hexagonal Pd2Si, at 7.5 GPa by PBEsol (remark: without LO-TO splitting) => highest zone-center phonon frequency 393 cm⁻¹
tetragonal K3BaSe2Cl in P4/mmm, no. 123 by rev-vdW-DF2 (remark: without LO-TO splitting) => highest zone-center phonon frequency 161 cm⁻¹
AuSbS2 in P4mm by revPBE+D3(BJ) (remark: without LO-TO splitting) => highest zone-center phonon frequency 330 cm⁻¹
Sb2SeTe2, two-dimensional crystal, +0.75% biaxial strain in its plane by PET-OMat-S (machine-learned potential) (remark: without LO-TO splitting) => highest zone-center phonon frequency 170 cm⁻¹
zinc-blende GaBi, at 1 GPa by LDA (remark: without LO-TO splitting) => highest zone-center phonon frequency 196 cm⁻¹
GeS2 in Ibam by PET-OMAD-S+D3(BJ) (machine-learned potential) (remark: doubtful: it relaxed to a cell whose proportions differ from the given one's by over 8%; without LO-TO splitting) => highest zone-center phonon frequency 447 cm⁻¹
MgPb in P4/mmm, +3.6% biaxial strain in the (001) plane, other dimensions held by LDA (remark: doubtful; without LO-TO splitting) => highest zone-center phonon frequency 152 cm⁻¹
orthorhombic LaTaSe4 in Cmc21, no. 36 by PET-OMat-S (machine-learned potential) (remark: without LO-TO splitting) => highest zone-center phonon frequency 235 cm⁻¹